| Formula | System | Theory | Remark | Mean absolute ⁷¹Ga NQCC (C_Q) over all Ga nuclei [MHz] | Mean abs(C_Q) of ⁷¹Ga (21 sites, Ga–O CN = 4) [MHz] | Mean abs(C_Q) of ⁷¹Ga (3 sites, Ga–O CN = 5) [MHz] |
|---|---|---|---|---|---|---|
| amorphous InGaZnO4 of low density (5.24 g/cm³) | 24 Ga atoms, defect-free, quenched sample 3 | LAK on r2SCAN geometries | such values missed their lab check; a learned potential made the glass | 16.8 | 17.0 | 14.8 |